First-principles data

- Mn2Mo3O8 (space group P63mc): PBE enthalpy of formation -1.79 eV per atom
- anti-ReO3 copper nitride: r2SCAN enthalpy of formation 0.23 eV per atom [measured: formation enthalpy 74.4 kJ/mol (D0_9, 298.15 K)]